DFT results

Formula	Space group	Method	Remark	Result	experiment
K (potassium)	Im-3m	PBE	doubtful	lattice parameter a 5.278 Å	a = 5.344 Å
TaSnSe4	P2/m	PBE+D3(BJ)	-	lattice parameter a 5.906 Å; lattice parameter b 3.630 Å; c-axis lattice parameter 6.777 Å	-